compound  symmetry  method  spin Hall conductivity in r2SCAN [ħ/e S/cm]  spin Hall conductivity in r2SCAN with the spin along its own flow [ħ/e S/cm]
LuHfIr6Te4  P-3m1  r²SCAN, intrinsic part, bands filled at 300 K  735  369
Pt3Bi2Sb  Cmcm, no. 63  r²SCAN, intrinsic part, bands filled at 300 K  424  344